formula & case & functional & remark & thermochemical onset at 0 K [eV] \\
\hline
gas-phase dissociative electron attachment e⁻ + SiMe2Ph → SiMePh + CH3⁻ & - & B2GP-PLYP-D3(BJ)//ωB97X-D3(BJ) & not checked against measurements & 2.66 \\
gas-phase ion-pair formation e⁻ + As(NMe2)3 → As(NMe2)2⁺ + NMe2⁻ + e⁻ & - & B2GP-PLYP-D3(BJ)//ωB97X-D3(BJ) & not checked against measurements & 7.71 \\
gas-phase ion-pair formation e⁻ + NiCl2(NMe3) → NiCl(NMe3)⁺ + Cl⁻ + e⁻ & - & PBE0-D3(BJ)//ωB97X-D3(BJ) & not checked against measurements & 7.23 \\
gas-phase dissociative electron attachment e⁻ + SiF2(OEt) → SiF2 + OEt⁻ & - & B2GP-PLYP-D3(BJ)//ωB97X-D3(BJ) & not checked against measurements & 1.32 \\
the gas-phase ion-pair formation e⁻ + WSCl → WS⁺ + Cl⁻ + e⁻ & - & CCSD(T)//ωB97X-D3(BJ) & not checked against measurements & 8.60 \\
the gas-phase dissociative ionization e⁻ + [InBr3]2 → InBr3⁺ + InBr3 + 2 e⁻ & - & ωB97M-V//ωB97X-D3(BJ) & not checked against measurements & 11.36 \\
F⁻ formation from gaseous POF$_3$ by electron-induced ion-pair dissociation, leaving POF$_2$⁺ & - & r2SCAN-D4//ωB97X-D3(BJ) & not checked against measurements & 12.74 \\
gas-phase dissociative electron attachment e⁻ + Se(OH)(OMe) → Se(OH)⁻ + OCH3 & - & ωB97M-V//ωB97X-D3(BJ) & not checked against measurements & 0.65 \\
electron-impact cracking of NbO(NH$_2$)$_3$ gas to Nb(NH$_2$)$_3$⁺ + O + 2e⁻ & - & PBE0-D3(BJ)//ωB97X-D3(BJ) & not checked against measurements; a structure keeps a stray imaginary mode & 13.45 \\
formation of the CuF⁺/NH$_2$⁻ ion pair in electron collisions with free CuF(NH$_2$) molecules & - & B2GP-PLYP-D3(BJ)//ωB97X-D3(BJ) & not checked against measurements & 12.14 \\
reaction H$_3$PO$_4$(g) + e⁻ → PO(OH)$_2$⁺(g) + OH(g) + 2e⁻ & parent molecule: phosphoric acid & CCSD(T)//ωB97X-D3(BJ) & not checked against measurements & 13.26 \\
gas-phase dissociative electron attachment e⁻ + 1-C4H8 → CH3CH2CHCH + H⁻ & parent molecule: 1-butene & PBE0-D3(BJ)//ωB97X-D3(BJ) & not checked against measurements & 3.99 \\
electron-impact cracking of SbHCl$_2$ gas to SbHCl⁺ + Cl + 2e⁻ & - & B2GP-PLYP-D3(BJ)//ωB97X-D3(BJ) & not checked against measurements & 11.68 \\
the gas-phase dissociative ionization e⁻ + c-C5HF7 → C5HF6 (SMILES F[C]1C(F)=CC(F)(F)C1(F)F) + F⁺ + 2 e⁻ & parent molecule: 1,3,3,4,4,5,5-heptafluorocyclopentene & ωB97M-V//ωB97X-D3(BJ) & - & 21.93 \\
gas-phase dissociative electron attachment e⁻ + Ru(allyl)Cl(CO) → Ru(allyl)(CO)⁻ + Cl & - & PBE0-D3(BJ)//ωB97X-D3(BJ) & not checked against measurements; a ground state's spin is unsure & 3.03 \\
gas-phase ion-pair formation e⁻ + BCl2(OPh) → BCl(OPh)⁺ + Cl⁻ + e⁻ & - & B2GP-PLYP-D3(BJ)//ωB97X-D3(BJ) & not checked against measurements & 8.05 \\